HISS predicts that a substitutional fluorine impurity (F_O) in an amorphous oxide of In and Zn in the atomic ratio 1:1 (mean value over the sites) (remark: a learned potential made the glass; not checked against measurements; the sites that gave a value needn't be typical) has an O-vacancy filling reaction energy vs. ½F2 (q_empty = 0, q_filled = +1, EF at CBM, favorable below zero) of -4.68 eV.
HSE06 gives F on O's site in amorphous In-Ga-Zn oxide (In:Ga:Zn = 1:4:1) (at an O site originally bonded to Ga at 1.91 Å, Zn at 1.92 Å, In at 2.44 Å) (remark: a learned potential made the glass; not checked against measurements; one site in one model) an O-vacancy filling reaction energy vs. ½F2 (q_empty = 0, q_filled = +1, EF at CBM, favorable below zero) of -4.64 eV and an O-vacancy filling reaction energy vs. ½F2 (q_empty = +2, q_filled = +1, EF at CBM, favorable below zero) of -4.39 eV.
r2SCAN predicts that a substitutional chlorine impurity (Cl_O) in an amorphous oxide of Ga and Zn in the atomic ratio 1:2 (site: O, original bonds: O–Ga 1.83 Å, O–Ga 1.85 Å, O–Zn 1.99 Å) (remark: a learned potential made the glass; not checked against measurements; one site in one model; includes a lasting rearrangement of the glass) has an O-vacancy filling reaction energy vs. ½Cl2 (q_empty = 0, q_filled = +1, EF at CBM, favorable below zero) of -2.13 eV and an O-vacancy filling reaction energy vs. ½Cl2 (q_empty = +2, q_filled = +1, EF at CBM, favorable below zero) of -3.16 eV.
HISS predicts that substitutional N at the O site in amorphous InGaZnO4 quenched at 270 K/ps (O site, original bond lengths Ga–O 1.87 Å, Zn–O 2.03 and 2.05 Å, In–O 2.26 Å) (remark: a learned potential made the glass; not checked against measurements, and a related check on crystals missed; one site in one model) has an O-vacancy filling reaction energy vs. ½N2 (q_empty = 0, q_filled = -1, EF at CBM, favorable below zero) of -0.93 eV and an O-vacancy filling reaction energy vs. ½N2 (q_empty = +2, q_filled = -1, EF at CBM, favorable below zero) of -1.19 eV.
r2SCAN predicts that N on O's site in amorphous In-Ga oxide (In:Ga = 1:2) (at an O site originally bonded to Ga at 1.87 Å, Ga at 1.88 Å, Ga at 2.04 Å) (remark: a learned potential made the glass; not checked against measurements, and a related check on crystals missed; one site in one model) has an O-vacancy filling reaction energy vs. ½N2 (q_empty = 0, q_filled = -1, EF at CBM, favorable below zero) of -0.76 eV and an O-vacancy filling reaction energy vs. ½N2 (q_empty = +2, q_filled = -1, EF at CBM, favorable below zero) of -0.14 eV.
DD-PBE0 gives Cl on O's site in amorphous In2O3 (at an O site originally bonded to In at 2.09 Å, In at 2.14 Å, In at 2.21 Å, In at 2.27 Å) (remark: a learned potential made the glass; not checked against measurements; one site in one model; a lower form of another sort isn't counted) an O-vacancy filling reaction energy vs. ½Cl2 (q_empty = 0, q_filled = +1, EF at CBM, favorable below zero) of -1.25 eV and an O-vacancy filling reaction energy vs. ½Cl2 (q_empty = +2, q_filled = +1, EF at CBM, favorable below zero) of -1.21 eV.
HISS gives Cl on O's site in amorphous Ga-Zn oxide (Ga:Zn = 1:1) (at an O site originally bonded to Ga at 1.92 Å, Ga at 1.96 Å, Zn at 2.00 Å, Zn at 2.21 Å) (remark: a learned potential made the glass; not checked against measurements; one site in one model) an O-vacancy filling reaction energy vs. ½Cl2 (q_empty = 0, q_filled = +1, EF at CBM, favorable below zero) of -2.35 eV and an O-vacancy filling reaction energy vs. ½Cl2 (q_empty = +2, q_filled = +1, EF at CBM, favorable below zero) of -3.89 eV.
HISS predicts that a substitutional nitrogen impurity (N_O) in an amorphous oxide of In and Zn in the atomic ratio 2:1 (O site originally coordinated by Zn (1.98 Å) and three In (2.12, 2.12 and 2.59 Å)) (remark: a learned potential made the glass; not checked against measurements, and a related check on crystals missed; one site in one model) has an O-vacancy filling reaction energy vs. ½N2 (q_empty = 0, q_filled = -1, EF at CBM, favorable below zero) of -0.70 eV and an O-vacancy filling reaction energy vs. ½N2 (q_empty = +2, q_filled = -1, EF at CBM, favorable below zero) of 0.34 eV.
HSE06 gives F_O in a-Ga2O3 (at the oxygen site whose three bonds to gallium measured 1.79, 1.86 and 1.98 Å before defect formation) (remark: a learned potential made the glass; not checked against measurements; one site in one model) an O-vacancy filling reaction energy vs. ½F2 (q_empty = 0, q_filled = +1, EF at CBM, favorable below zero) of -3.18 eV and an O-vacancy filling reaction energy vs. ½F2 (q_empty = +2, q_filled = +1, EF at CBM, favorable below zero) of -5.87 eV.
HISS gives F on O's site in amorphous In-Ga oxide (In:Ga = 1:5) (at an O site originally bonded to Ga at 1.85 Å, Ga at 1.86 Å, In at 2.18 Å) (remark: a learned potential made the glass; not checked against measurements; one site in one model) an O-vacancy filling reaction energy vs. ½F2 (q_empty = 0, q_filled = +1, EF at CBM, favorable below zero) of -3.84 eV and an O-vacancy filling reaction energy vs. ½F2 (q_empty = +2, q_filled = +1, EF at CBM, favorable below zero) of -6.44 eV.
r2SCAN predicts that a-InGaZnO (In:Ga:Zn = 1:2:1) with one O atom replaced by Cl (where the host O had bonds of 1.99, 2.16, 2.18 and 2.23 Å to Zn, In, Ga and In, respectively) (remark: a learned potential made the glass; not checked against measurements; one site in one model) has an O-vacancy filling reaction energy vs. ½Cl2 (q_empty = 0, q_filled = +1, EF at CBM, favorable below zero) of -2.05 eV and an O-vacancy filling reaction energy vs. ½Cl2 (q_empty = +2, q_filled = +1, EF at CBM, favorable below zero) of -2.41 eV.
HSE06 (relaxed in HSE06) predicts that Cl on O's site in amorphous In-Ga-Zn oxide (In:Ga:Zn = 3:2:1) (at an O site originally bonded to Zn at 2.01 Å, In at 2.04 Å, In at 2.10 Å) (remark: a learned potential made the glass; not checked against measurements; one site in one model) has an O-vacancy filling reaction energy vs. ½Cl2 (q_empty = 0, q_filled = +1, EF at CBM, favorable below zero) of -1.57 eV and an O-vacancy filling reaction energy vs. ½Cl2 (q_empty = +2, q_filled = +1, EF at CBM, favorable below zero) of -1.55 eV.